Simulation summary

We ran HSE06 hybrid DFT on O-site N near the a-HfO2/a-SiO2 interface (z = 1.3 Å into a-HfO2 (z = 0 at interface 1), bonding neighbors: 3 Hf) (remark: one site in one model; a metastable level; includes a wider rearrangement of the stack; not converged with the cell's size; this method missed its lab check) and found that its vertical level above valence band of amorphous HfO2 (charge +2 to +1) is 3.87 eV, its relaxation energy after the vertical transition (charge +2 to +1) is 1.37 eV, its vertical level above valence band of amorphous HfO2 (charge +1 to +2) is 1.13 eV, its relaxation energy after the vertical transition (charge +1 to +2) is 1.37 eV and its mass-weighted displacement ΔQ between the charge states (+2/+1) is 3.4 amu^½ Å.

When near-interfacial H_i defect in an a-HfO2/a-Al2O3 stack (within amorphous HfO2, 2.7 Å off interface 1, attached to 1 O in charge state q = +1, to 2 Hf in charge state q = -1) is calculated with HSE06 hybrid DFT (remark: one site in one model; a metastable level; the H stays a proton, with its electrons on the stack's own atoms; this method missed its lab check; includes rebonding), the vertical level above valence band of amorphous HfO2 (charge 0 to -1) is 5.67 eV, the relaxation energy after the vertical transition (charge 0 to -1) is 3.44 eV, the vertical level above valence band of amorphous HfO2 (charge -1 to 0) is -0.01 eV, the relaxation energy after the vertical transition (charge -1 to 0) is 2.24 eV and the mass-weighted displacement ΔQ between the charge states (0/-1) is 7.3 amu^½ Å.